Simulation summary

According to r²SCAN, hexagonal Ca5Pb3Zn in P63/mcm has an average volume per atom of 30 Å³/atom.
At the PBE level, antifluorite dilithium polonide shows an average volume per atom of 25 Å³/atom.